Calculated properties

1. trigonal Hf4SSe6Te (#156), neutral selenium-site vacancy (VSe) (site 5 of 6), periodic cell with 36 atoms: r²SCAN+D3(BJ) average outward displacement of the defect's nearest neighbors 0.333 Å, largest displacement magnitude among host-lattice atoms 0.356 Å
2. TaSnSSe3 (P3m1), neutral Sn-on-S antisite, 24-atom cell: r²SCAN+D3(BJ) average outward displacement of the defect's nearest neighbors 0.349 Å, largest displacement magnitude among host-lattice atoms 0.426 Å
3. tetragonal PtMo2Ti3 (#123), neutral titanium-site vacancy (VTi) (next to 4 Mo, 4 Pt and 6 Ti), periodic cell with 24 atoms: r2SCAN average outward displacement of the defect's nearest neighbors -0.033 Å, largest displacement magnitude among host-lattice atoms 0.106 Å
4. tetragonal Bi5GaBa2 (#107), neutral gallium-site vacancy (VGa), periodic cell with 32 atoms: PBEsol average outward displacement of the defect's nearest neighbors -0.055 Å, largest displacement magnitude among host-lattice atoms 0.485 Å
5. monoclinic CdI3 (#5), neutral cadmium-site vacancy (VCd), periodic cell with 32 atoms: r2SCAN average outward displacement of the defect's nearest neighbors -0.288 Å, largest displacement magnitude among host-lattice atoms 1.718 Å
6. Mg3La3AuIn2 (P31m), neutral La vacancy, 27-atom cell: r2SCAN average outward displacement of the defect's nearest neighbors -0.016 Å, largest displacement magnitude among host-lattice atoms 0.158 Å
7. orthorhombic PtTiSi (#62), neutral platinum-site vacancy (VPt), periodic cell with 24 atoms: r2SCAN average outward displacement of the defect's nearest neighbors -0.055 Å, largest displacement magnitude among host-lattice atoms 0.163 Å
8. rhombohedral SnGe11 (#146), neutral germanium-on-tin antisite defect (GeSn), periodic cell with 48 atoms: r2SCAN average outward displacement of the defect's nearest neighbors -0.131 Å, largest displacement magnitude among host-lattice atoms 0.134 Å
9. rhombohedral ZrScPSe (#160), neutral selenium-site vacancy (VSe), periodic cell with 52 atoms: r2SCAN average outward displacement of the defect's nearest neighbors 0.052 Å, largest displacement magnitude among host-lattice atoms 0.165 Å
10. MgLa2Cu3Zn4 (P-4m2), neutral Cu-on-Mg antisite, 40-atom cell: r2SCAN average outward displacement of the defect's nearest neighbors -0.092 Å, largest displacement magnitude among host-lattice atoms 0.197 Å
11. tetragonal InCuNi2 (#119), neutral indium-site vacancy (VIn), periodic cell with 32 atoms: r2SCAN average outward displacement of the defect's nearest neighbors -0.117 Å, largest displacement magnitude among host-lattice atoms 0.221 Å
12. tetragonal Al3Co2Ru (#123), neutral aluminum-site vacancy (VAl) (8-fold site), periodic cell with 24 atoms: r2SCAN average outward displacement of the defect's nearest neighbors -0.031 Å, largest displacement magnitude among host-lattice atoms 0.063 Å